Simulation summary

## Mg3TeSe2 (Cc)
r2SCAN+rVV10 results
specific heat at constant volume at 298 K: 0.386 J g⁻¹ K⁻¹

## orthorhombic lithium gallium diselenide
DFT (r2SCAN) results
specific heat at constant volume at 298 K: 0.388 J g⁻¹ K⁻¹

## Ag3SeO4F (P-43m)
DFT (r2SCAN) results
specific heat at constant volume at 298 K: 0.387 J g⁻¹ K⁻¹

## Cu2BiAgF8 (I422)
DFT (r2SCAN) results
specific heat at constant volume at 298 K: 0.443 J g⁻¹ K⁻¹

## Ca3SbP (Pnma)
r2SCAN+rVV10 results
specific heat at constant volume at 298 K: 0.429 J g⁻¹ K⁻¹

## SnAg2BaSe3S (P1)
r2SCAN+rVV10 results
specific heat at constant volume at 298 K: 0.259 J g⁻¹ K⁻¹

## KCuCO3F (Pmc21)
DFT (r2SCAN) results
specific heat at constant volume at 298 K: 0.683 J g⁻¹ K⁻¹

## Mg2NiO3 (P-3m1)
r2SCAN+U results
specific heat at constant volume at 298 K: 0.729 J g⁻¹ K⁻¹